Crystal  Space group  System  Method  Remark  ΔH$_f$ [eV/atom]  observed
strontium tin rhodium oxide SrSnRhO$_4$  I4mm  -  PBEsol  -  -1.53  -
intermetallic TaWAl$_6$  P4/mmm  -  r²SCAN  -  -0.25  -
zirconium tantalum carbide ZrTaC$_2$  P4/mmm  -  LDA  doubtful: it includes the strain energy of another functional's geometry  -0.81  -
strontium magnesium nitride SrMg$_2$N$_2$  P4mm  -  AM05  -  -0.78  -
lanthanum yttrium copper oxide La$_2$YCu$_3$O$_6$  C2/m  -  MACE-MPA-0+D3(BJ) (machine-learned potential)  -  -2.46  -
ScTaInC  P3m1  P3m1 order with 17% unlike pairs  PET-MAD-S 1.6 (machine-learned potential)  -  -0.64  -
WTiHf$_4$Si$_2$O$_{16}$  P$\bar{4}$m2  -  PBE  doubtful: it includes the strain energy of another functional's geometry  -2.90  -
cobalt nickel silicide CoNi$_3$Si$_8$  Cmmm  -  PBEsol  doubtful: it includes the strain energy of another functional's geometry  -0.49  -
niobium oxide Nb$_2$O$_5$  Pmmn  -  LDA  -  -3.03  Nb2O5 (phase not stated): formation enthalpy -1940 kJ/mol (298 K)
MnFePdNi5  P4/mmm  -  PET-OMat-S (machine-learned potential)  -  -0.09  -
indium gold antimonide In$_2$AuSb$_3$  Imm2  -  PBE  -  0.01  -
intermetallic RuCoNiAl  F$\bar{4}$3m  -  PBE  -  -0.17  -
SnTiSi$_2$O$_8$  P3  P3 order with 50% unlike pairs  PBEsol  doubtful: it includes the strain energy of another functional's geometry  -2.50  -
gold zinc tin selenide Au$_2$ZnSnSe$_4$  I$\bar{4}$2m  -  r²SCAN  -  -0.27  -
palladium zinc lead oxide PdZnPb$_2$O$_6$  R3  -  PBEsol  -  -0.91  -
ordered Cd$_{0.5}$Hg$_{0.5}$Se  P3m1  -  PET-MAD-S 1.6 (machine-learned potential)  -  -0.51  -